First-principles data

Zr2NbGaH6 in No. 38, under 1.5 GPa / DFT-LDA / N(E) within ~0.2 eV of E_F 0.372 states/eV per atom
WVSi2 in Pmm2, +3.6% biaxial strain in the (010) plane / PW91 / N(E) within ~0.2 eV of E_F 0.627 states/eV per atom / avg. Fermi velocity v_F 3.435 10⁵ m/s
AlNi in No. 166 / r2SCAN meta-GGA / N(E) within ~0.2 eV of E_F 0.383 states/eV per atom / avg. Fermi velocity v_F 6.532 10⁵ m/s
ZrCl3 in No. 193, +2% (11-20) biaxial strain / PBE+D3(BJ) (remark: doubtful) / N(E) within ~0.2 eV of E_F 0.408 states/eV per atom
CdMnO2 in R-3m, +2.4% biaxial strain in the (0001) plane / AM05 (remark: doubtful) / N(E) within ~0.2 eV of E_F 0.147 states/eV per atom / spin polarisation near the Fermi level 85.19 %
Cu2YKO4 in No. 38 / DFT (PBEsol) / N(E) within ~0.2 eV of E_F 0.259 states/eV per atom / spin polarisation near the Fermi level 15.22 %
PtNi3Si4 in Pm, on the lattice of PtNi3Ge4 / r²SCAN+rVV10 / N(E) within ~0.2 eV of E_F 0.303 states/eV per atom
Ni2YB2C in No. 139, +3% equibiaxial strain in (110), other strain components zero / DFT (PBE) / N(E) within ~0.2 eV of E_F 0.531 states/eV per atom / E_strain 23.85 meV atom⁻¹ / mean in-plane stress σ_∥ (positive = tensile) 11.42 GPa
ordered Hf0.25Ti0.75Si in No. 6, +2% equibiaxial strain in (001), other strain components zero / r2SCAN meta-GGA / N(E) within ~0.2 eV of E_F 0.280 states/eV per atom / mean in-plane stress σ_∥ (positive = tensile) 6.993 GPa
TaTiC2 in No. 123 / DFT (PBE) / N(E) within ~0.2 eV of E_F 0.303 states/eV per atom / avg. Fermi velocity v_F 6.857 10⁵ m/s
HfWN2 in P-6m2, -1.2% biaxial strain in the (0001) plane / DFT (PBE) / N(E) within ~0.2 eV of E_F 0.227 states/eV per atom / avg. Fermi velocity v_F 2.825 10⁵ m/s / E_strain 5.602 meV atom⁻¹ / mean in-plane stress σ_∥ (positive = tensile) -7.321 GPa
NiTe, two-dimensional crystal, biaxially strained in plane by +3.6% / DFT-LDA / N(E) within ~0.2 eV of E_F 0.941 states/eV per atom
bcc Nb / LDA+SOC / N(E) within ~0.2 eV of E_F 1.556 states/eV per atom / avg. Fermi velocity v_F 5.482 10⁵ m/s
ordered Zr0.5Ti0.5C in No. 123 / PW91 / N(E) within ~0.2 eV of E_F 0.155 states/eV per atom / avg. Fermi velocity v_F 4.828 10⁵ m/s
VLaNaO4 in No. 107, applied [001]–[100] shear of +5.4% / vdW-DF-C09 / N(E) within ~0.2 eV of E_F 0.494 states/eV per atom / spin polarisation near the Fermi level 86.23 % / max. atomic spin moment m_s 0.660 μ_B
SnGeSi in No. 44, uniaxially strained by +3% along [100], zero transverse strain / DFT (PBEsol) (remark: doubtful) / N(E) within ~0.2 eV of E_F 0.066 states/eV per atom
ScSbSe3 in Immm, at 4 GPa / DFT-LDA / N(E) within ~0.2 eV of E_F 0.426 states/eV per atom
CrNiSe2 in P-3m1, +1.6% uniaxial strain along [1-100], other dimensions held / WC / N(E) within ~0.2 eV of E_F 0.613 states/eV per atom / spin polarisation near the Fermi level 54.14 % / max. atomic spin moment m_s 2.858 μ_B
SbVAs2F2 in No. 187, -4.5% equibiaxial strain in (0001), other strain components zero / vdW-DF-cx / N(E) within ~0.2 eV of E_F 0.431 states/eV per atom
ZrSi4C3Ge2 in P3m1 / DFT (PBE) (remark: doubtful) / N(E) within ~0.2 eV of E_F 0.283 states/eV per atom
Ni2RuCuAl2 in P-4m2, at 5 GPa / DFT (PBEsol) / N(E) within ~0.2 eV of E_F 0.806 states/eV per atom
PtNi3Al4 in Cmmm / DFT (PBE) / N(E) within ~0.2 eV of E_F 0.400 states/eV per atom
AlTc2 in No. 139 / DFT (PBEsol) / N(E) within ~0.2 eV of E_F 0.537 states/eV per atom / avg. Fermi velocity v_F 4.373 10⁵ m/s / Drude ħω_p (rms average over x, y and z) 4.932 eV / free-carrier plasma energy in the ab plane 5.208 eV / intraband plasma frequency ω_p (E ∥ c) 4.330 eV / direction-averaged resistivity scaling figure of merit (ρ_0λ) 10.54 10⁻¹⁶ Ω m²
Cu2AgCo in No. 123, under 5 GPa / DFT-LDA / N(E) within ~0.2 eV of E_F 0.872 states/eV per atom / spin polarisation near the Fermi level -68.78 % / max. atomic spin moment m_s 1.367 μ_B